Compound & Case & Method & Remark & Result \\
\hline
product complex of the gas-phase protolysis Pt(MeCp)(CH3)3 + HCl → Pt(CH3)3Cl + MeCpH & singlet; MeCpH: 1-methylcyclopentadiene & ωB97X-D3(BJ) & - & separation of the hydrogen and carbon atoms between which the reaction forms a bond 1.10 angstrom; Mayer bond order for the hydrogen–carbon bond established in the course of the reaction 0.91 \\
gas-phase dissociation HfCp(NH2) → HfCp + NH2 & - & PBE0-D3(BJ)//ωB97X-D3(BJ) & not checked against measurements & bond cleavage energy at 0 K 4.41 eV \\